Simulation summary

compound; symmetry; case; functional; remark; result
amorphous AlF3 model; -; reaction Al(hfac)2* + F* + Hhfac(g) → Al(hfac)3* + HF(g) at a top Al atom (originally bonded to 5 F), 1.39 nm² surface cell; RPBE//r2SCAN+rVV10; "not checked against measurements; a state may be metastable; crowded by its periodic images; one site of one small amorphous model"; reaction energy of the ligand's uptake 1.63 eV
gaseous ZnH(NMe2); -; name: (dimethylamido)hydridozinc; PBE0-D3(BJ)//ωB97X-D3(BJ); not checked against measurements; "vertical ionization energy 7.61 eV; adiabatic ionization energy 7.42 eV"
gas-phase bond fission of YF3 yielding YF2 + F; -; -; ωB97M-V//ωB97X-D3(BJ); not checked against measurements; bond dissociation energy at 0 K 6.72 eV
gaseous SiF(OH)3; -; name: fluorotrihydroxysilane; CCSD(T)//ωB97X-D3(BJ); not checked against measurements; "vertical ionization energy 12.56 eV; adiabatic ionization energy 11.64 eV"
TaN; P-6m2; Ag migration by the vacancy mechanism, on Ta's site, paired with a vacancy of Ta, rich limits set by the pure elements or spontaneous vacancies, ignoring other compounds; optB86b-vdW on r2SCAN geometries; "the same calculation in r2SCAN missed its lab check; diffusion in real samples may be far faster"; "activation energy of diffusion with equilibrium vacancies (Ta-rich) 6.10 eV; activation energy of diffusion with equilibrium vacancies (N-rich) 3.43 eV"
m-hafnium oxide; -; N-for-O substitution (N_O), Wyckoff position 4e, coordinated by 3 Hf and 1 O at an average distance of 2.19 Å; hybrid DFT (HSE06); "a charge may not be stable; an unsure finite-size correction; the carriers may be the host's own; the host's gap may be too narrow; not checked against measurements"; "transition level above valence band (+5/+4) 0.27 eV; transition level below conduction band (+5/+4) 5.42 eV"
breakdown of CH2OH already adsorbed on molybdenum (321) into CH2* and OH*; -; -; r2SCAN+rVV10//rev-vdW-DF2; not checked against measurements; reaction energy (each species adsorbed separately) -1.97 eV
gaseous SiF3(hfac); -; name: trifluoro(hexafluoroacetylacetonato)silane; ωB97X-D3(BJ); -; "Hirshfeld charge on the Si atom 0.63 e; least positive Hirshfeld charge on one lone F on the central Si -0.19 e; most positive Hirshfeld charge on one lone F on the central Si -0.18 e; Hirshfeld charge on the hexafluoroacetylacetonato ligand -0.08 e"
InGaZnO4 with an amorphous structure; -; "Zn atom (bonded to 4 O; 3.28 Å from the defect) at interstitial H (charge +1; as a hydroxyl; nearest metals Ga at 2.4 Å, Ga at 2.5 Å, In at 2.5 Å, In at 2.6 Å and Zn at 3.3 Å)"; DFT (r2SCAN); "such values missed their lab check; a learned potential made the glass"; "quadrupole coupling C_Q of ⁶⁷Zn -20.3 MHz; field-gradient asymmetry η 0.86"
gas-phase reaction Ge(thd)2 → Ge(thd) + thd; -; thd: 2,2,6,6-tetramethyl-3,5-heptanedionato; PBE0-D3(BJ); not checked against measurements; "bond dissociation enthalpy at 298 K 349.2 kJ/mol; reaction entropy at 298 K and 1 bar 225 J/(mol K)"
GaN:Si (P6_3mc, N_Si = 9.2×10²⁰ cm⁻³, substitutional on 2.08% of the N sublattice); -; periodic doping, neutral charge state, lattice vectors held at pristine r2SCAN values, 3m symmetry at the dopant; DFT (r2SCAN); not checked against measurements; "mean nearest-neighbor distance of Si 2.230 Å; shortest nearest-neighbor distance of Si 2.211 Å; longest nearest-neighbor distance of Si 2.236 Å; displacement of Si from the lattice site 0.04 Å; magnetic moment per dopant 1 μB; mean nearest-neighbor distance of the replaced atom in the undoped host 1.948 Å"
decomposition of surface-bound Ti(CH3)I3 to surface-bound TiI3 and CH3 on aluminum-terminated Al3Ti(110); -; -; harmonic transition-state theory on RPBE//rev-vdW-DF2; -; "log10 of the forward rate constant in s⁻¹ (200 °C) 10.6; log10 of the forward rate constant in s⁻¹ (300 °C) 11.1; log10 of the forward rate constant in s⁻¹ (400 °C) 11.5; log10 of the backward rate constant in s⁻¹ (300 °C, per site at unit coverages) 8.2"